Simulation summary

pair of bare Co(0001) and, as its reference, amorphous SiO2 with 4.1 OH/nm², initial uptake of HfCl4 after the inhibitor butanal (100 Pa; a full layer wherever it stays), under 10 Pa of precursor by transition-state theory on optB88-vdW//r²SCAN+rVV10 (no better than guessing on published processes) (remark: r2SCAN+rVV10 missed its lab check on sticking probabilities; first steps on ideal surfaces, not a film's selectivity; one patch of a glass that a learned potential made; the limits are for a further step that takes 1 s or no time; the slab has a lower form; this approach missed its lab check on selectivity; uptake on Co(0001) is rough) -> lower bound on the base-10 logarithm of the uptake rate on Co(0001) relative to SiO2 at 150 °C -40.2, lower bound on the base-10 logarithm of the uptake rate on Co(0001) relative to SiO2 at 250 °C -35.9, lower bound on the base-10 logarithm of the uptake rate on Co(0001) relative to SiO2 at 350 °C -32.9, log10(uptake rate on Co(0001) / uptake rate on SiO2) at 150 °C, upper limit -36.1, log10(uptake rate on Co(0001) / uptake rate on SiO2) at 250 °C, upper limit -30.0, log10(uptake rate on Co(0001) / uptake rate on SiO2) at 350 °C, upper limit -25.9